- NbOCl2 (C2): r²SCAN computed Kane energy at the minimum direct band gap 0.00 eV